Simulation summary

formula & case & method & remark & result \\
\hline
MgZnO$_{2}$ (Pmc21) with 12.5% of the Mg sites occupied by Sb (2.6×10²¹ cm⁻³) & ordered alloy, neutral dopants (periodic supercell), pristine r2SCAN lattice, site symmetry C$_{s}$, spin-orbit coupling excluded & r2SCAN & not checked against measurements; the host is distorted throughout the cell; another form is close in energy, and other methods may prefer it & calculated average position of the spin-minority impurity-derived gap band with respect to the valence band top 0.75 eV; calculated offset from the valence band maximum to the lower edge of the minority-spin in-gap dopant band 0.46 eV; calculated upper limit of the minority-spin band of impurity gap states above the valence-band maximum (VBM) 0.85 eV; minority-spin in-gap impurity band filling 100 %; dopant (Sb) contribution to the spin-minority defect band in the gap 24 %; proportion of the impurity-induced minority-spin gap states on the antimony atom's nearest neighbours 57 % \\
As-site-doped AlAs (F-43m) with 6.8×10²⁰ O atoms per cm³ (3.12% of that sublattice) & without spin-orbit coupling, r2SCAN cell size and shape kept as before doping, periodically spaced neutral dopants, local point group 3m & HSE06 on r²SCAN geometries & not checked against measurements & calculated average position of the spin-minority impurity-derived gap band with respect to the valence band top 2.09 eV; calculated offset from the valence band maximum to the lower edge of the minority-spin in-gap dopant band 1.63 eV; calculated upper limit of the minority-spin band of impurity gap states above the valence-band maximum (VBM) 2.17 eV; minority-spin in-gap impurity band filling 0.0 %; dopant (O) contribution to the spin-minority defect band in the gap 10 %; proportion of the impurity-induced minority-spin gap states on the oxygen atom's nearest neighbours 31 % \\
AlSb (space group F-43m) doped with Ge to 1.1×10²¹ cm⁻³ (6.25% substitution of Al) & ordered neutral dopants, r2SCAN+rVV10 lattice parameters of the pristine host, spin-orbit coupling neglected & LAK on r²SCAN geometries & not checked against measurements & calculated average position of the spin-minority impurity-derived gap band with respect to the valence band top 1.51 eV; calculated offset from the valence band maximum to the lower edge of the minority-spin in-gap dopant band 1.07 eV; calculated upper limit of the minority-spin band of impurity gap states above the valence-band maximum (VBM) 1.64 eV; minority-spin in-gap impurity band filling 6 %; dopant (Ge) contribution to the spin-minority defect band in the gap 20 %; proportion of the impurity-induced minority-spin gap states on the germanium atom's nearest neighbours 47 % \\